Computed values

r²SCAN+rVV10//rev-vdW-DF2 gives an adsorbed CO layer on N-terminated ε-phase TaN(10-11) (supercell area of 1.12 nm²) (remark: not checked against measurements) a mean adsorption energy per adsorbate at 14.3 per nm² (negative values mean binding) of -1.00 eV.
optB88-vdW//rev-vdW-DF2 predicts that an adlayer of CO on Si-terminated tetragonal WSi2(112) (1.24 nm² cell) (remark: not checked against measurements; at best metastable in rev-vdW-DF2; lies above a mixture of thinner and denser layers in rev-vdW-DF2) has a mean adsorption energy per adsorbate at 3.2 per nm² (negative values mean binding) of -0.72 eV.
r²SCAN+rVV10//rev-vdW-DF2 predicts that an adlayer of tmeda on Al/Co-terminated CoAl(110) (0.91 nm² cell, tmeda: tetramethylethylenediamine) (remark: not checked against measurements; the slab's lower magnetic state isn't used) has a mean adsorption energy per adsorbate at 1.1 per nm² (negative values mean binding) of -1.45 eV and a mean adsorption energy per adsorbate at 2.2 per nm² (negative values mean binding) of -0.99 eV.
RPBE//rev-vdW-DF2 gives an overlayer of NO on Si-terminated C49-TiSi2(021) (a < c < b setting) (supercell area of 1.36 nm²) (remark: not checked against measurements; the surface itself rearranges; at best metastable in rev-vdW-DF2) a mean adsorption energy per adsorbate at 0.7 per nm² (negative values mean binding) of -1.73 eV, a mean adsorption energy per adsorbate at 7.4 per nm² (negative values mean binding) of -1.61 eV and a mean adsorption energy per adsorbate at 8.8 per nm² (negative values mean binding) of -1.46 eV.
rev-vdW-DF2 predicts that CO adsorbed on Ru(10-15) (supercell area of 1.35 nm²) (remark: a forced packing, past saturation) has a mean adsorption energy per adsorbate at 17.7 per nm² (negative values mean binding) of -1.25 eV.
optB88-vdW//rev-vdW-DF2 gives cod/Pt(111) (1.69 nm² cell, cod: 1,5-cyclooctadiene) (remark: not checked against measurements) a mean adsorption energy per adsorbate at 0.6 per nm² (negative values mean binding) of -2.24 eV, a mean adsorption energy per adsorbate at 1.2 per nm² (negative values mean binding) of -2.14 eV, a mean adsorption energy per adsorbate at 1.8 per nm² (negative values mean binding) of -2.09 eV and a mean adsorption energy per adsorbate at 3.0 per nm² (negative values mean binding) of -2.01 eV.
rev-vdW-DF2 predicts that cod/Rh(111) (1.57 nm² cell, cod: 1,5-cyclooctadiene) (remark: not checked against measurements) has a mean adsorption energy per adsorbate at 0.6 per nm² (negative values mean binding) of -2.14 eV, a mean adsorption energy per adsorbate at 1.3 per nm² (negative values mean binding) of -2.02 eV, a mean adsorption energy per adsorbate at 1.9 per nm² (negative values mean binding) of -1.95 eV, a mean adsorption energy per adsorbate at 2.5 per nm² (negative values mean binding) of -1.71 eV and a mean adsorption energy per adsorbate at 3.2 per nm² (negative values mean binding) of -1.60 eV.
r²SCAN+rVV10//rev-vdW-DF2 gives AlCl adsorbed on Mo(110) (supercell area of 1.12 nm²) (remark: not checked against measurements) a mean adsorption energy per adsorbate at 13.4 per nm² (negative values mean binding) of -2.74 eV.